DFT results

3C-SiC [F-43m], La on C's site, charge +3, La relaxed off the site, no free-carrier scattering, 1e20 defects/cm³ by PBEsol (partly with r2SCAN force constants) + T-matrix and Boltzmann transport (remark: the same calculation in r2SCAN missed its lab check on dopants that give free carriers; the defect's scattering is probably a little low; may not be converged in the phonon mesh; from a small supercell, whose images affect the defect strongly) → lattice thermal conductivity (LTC) at T = 200 K 148 W m-1 K-1, lattice thermal conductivity (LTC) at T = 400 K 102 W m-1 K-1, lattice thermal conductivity (LTC) at T = 600 K 79.9 W m-1 K-1
BN [F-43m], As on B's site, charge +1, 1 unpaired electron, no free-carrier scattering, 1e20 defects/cm³ by PBEsol (partly with r2SCAN force constants) + T-matrix and Boltzmann transport (remark: the same calculation in r2SCAN missed its lab check on dopants that give free carriers; the defect's scattering is probably a little low; leaves out scattering by the defect's spin or reorientation; from a small supercell, whose images affect the defect strongly) → lattice thermal conductivity (LTC) at T = 200 K 470 W m-1 K-1, lattice thermal conductivity (LTC) at T = 400 K 277 W m-1 K-1, lattice thermal conductivity (LTC) at T = 600 K 239 W m-1 K-1